{"formula": "Fe2O7Sr3", "sg": "I4/mmm", "xc": "r2SCAN", "formation energy from the elements [eV per atom]": -2.43}
{"formula": "Se4TeZn5", "sg": "I-4", "xc": "HSE06", "formation energy from the elements [eV per atom]": -0.81}
{"formula": "tetragonal calcium titanate", "xc": "r2SCAN", "formation energy from the elements [eV per atom]": -3.43, "experimental value": "CaTiO3 (Pnma): formation enthalpy -1658.5 kJ/mol (298 K)"}
{"formula": "As2BaP", "sg": "C2", "xc": "r2SCAN+rVV10", "formation energy from the elements [eV per atom]": -0.78}
{"formula": "NaO4Rh2", "sg": "Fd-3m", "xc": "r2SCAN", "formation energy from the elements [eV per atom]": -1.17}
{"formula": "BaO9V4", "sg": "P2/c", "xc": "r2SCAN+U", "formation energy from the elements [eV per atom]": -2.67}
{"formula": "Fe5O8Si", "sg": "P2_1/c", "xc": "r2SCAN+U", "formation energy from the elements [eV per atom]": -1.91}
{"formula": "AsCdP", "sg": "I2_12_12_1", "xc": "HSE06", "formation energy from the elements [eV per atom]": -0.13}
{"formula": "BiCoTi", "sg": "F-43m", "xc": "PBEsol", "formation energy from the elements [eV per atom]": -0.35}
{"formula": "H11N2O8PS", "sg": "P2_1", "xc": "r2SCAN+rVV10", "formation energy from the elements [eV per atom]": -1.17}
{"formula": "FeNi14Ti", "sg": "P4/mmm", "xc": "r2SCAN", "formation energy from the elements [eV per atom]": -0.11}
{"formula": "A15 SbTa3", "xc": "r2SCAN", "formation energy from the elements [eV per atom]": -0.16}
{"formula": "ABW-type AlO4RbSi", "xc": "r2SCAN", "formation energy from the elements [eV per atom]": -3.02}
{"formula": "AuFePd6", "sg": "P4/mmm", "xc": "r2SCAN", "formation energy from the elements [eV per atom]": -0.12}
{"formula": "CaRh8Y3", "sg": "R3m", "xc": "r2SCAN", "formation energy from the elements [eV per atom]": -0.70}
{"formula": "BaPtI6", "sg": "R-3", "xc": "r2SCAN", "formation energy from the elements [eV per atom]": -0.81}
{"formula": "sodium pentafluorotellurate(IV)", "sg": "Pnma", "xc": "r2SCAN+rVV10", "formation energy from the elements [eV per atom]": -2.55}
{"formula": "ScSbTe3", "sg": "R3m", "xc": "r2SCAN", "formation energy from the elements [eV per atom]": -0.77}
{"formula": "molybdenum borocarbide", "sg": "Cmcm", "xc": "r2SCAN", "formation energy from the elements [eV per atom]": -0.28}
{"formula": "GdCo2Ni2B", "sg": "Cmm2", "xc": "r2SCAN", "formation energy from the elements [eV per atom]": -0.28}
{"formula": "P2S6Sr2", "sg": "P2_1/c", "xc": "r2SCAN+rVV10", "formation energy from the elements [eV per atom]": -1.34}
{"formula": "O6RhSc3", "sg": "R-3", "xc": "r2SCAN", "formation energy from the elements [eV per atom]": -3.11}
{"formula": "Mg2N3Nb", "sg": "C2/c", "xc": "r2SCAN", "formation energy from the elements [eV per atom]": -1.25}
{"formula": "CuTiV", "sg": "P4/nmm", "xc": "r2SCAN", "formation energy from the elements [eV per atom]": -0.10}
{"formula": "Co3Mn5", "sg": "Cmmm", "xc": "r2SCAN", "formation energy from the elements [eV per atom]": -0.16}
{"formula": "Tutton salt Cs2Mg(SO4)2·6H2O", "xc": "r2SCAN+U+rVV10", "formation energy from the elements [eV per atom]": -1.56}
{"formula": "Al2AsCuSe2", "sg": "I-4m2", "xc": "r2SCAN", "formation energy from the elements [eV per atom]": -0.70}
{"formula": "BaCd", "sg": "Pm-3m", "xc": "r2SCAN", "formation energy from the elements [eV per atom]": -0.35}
{"formula": "As3PSi2Zn2", "sg": "C2", "xc": "r2SCAN", "formation energy from the elements [eV per atom]": -0.31}
{"formula": "B2HfTa2", "sg": "P4/mbm", "xc": "r2SCAN", "formation energy from the elements [eV per atom]": -0.58}
{"formula": "As2Ba3P", "sg": "P-62m", "xc": "r2SCAN+rVV10", "formation energy from the elements [eV per atom]": -1.29}
{"formula": "As3V5", "sg": "P6_3/mcm", "xc": "r2SCAN", "formation energy from the elements [eV per atom]": -0.49}